First-principles data

BaSrLa$_{4}$Zn$_{2}$O$_{10}$ (I422) by DFT-HSE06 (remark: doubtful: it includes the strain energy of another functional's geometry) → alloy formation enthalpy from the I4/mcm parent compounds BaLa$_{2}$ZnO$_{5}$ and SrLa$_{2}$ZnO$_{5}$ 0.471 meV atom⁻¹